DFT results

PET-OMat-S (machine-learned potential) gives Cr$_{2}$TaNbC$_{4}$ (#74) (Imma chemical order, 62% hetero-pairs) (remark: not the ground state) a shear modulus (Hill average) of 141.5 GPa, a Young's modulus (Hill average) of 351.9 GPa, a highest zone-centre vibration of the computed cell of 788.1 cm⁻¹, an energy relative to the P2/m order of 27.40 meV/atom, a Poisson's ratio (Hill average) of 0.243 and a longitudinal speed of sound in a polycrystal of 6.947 km/s.
MACE-MPA-0 (machine-learned potential) predicts that Ta$_{5}$Mo$_{2}$ (#12) has a shear modulus (Hill average) of 66.89 GPa, a Young's modulus (Hill average) of 183.7 GPa, a Poisson's ratio (Hill average) of 0.373, a longitudinal speed of sound in a polycrystal of 4.705 km/s, a transverse speed of sound in a polycrystal of 2.114 km/s and an elastic Debye temperature of 274.1 K.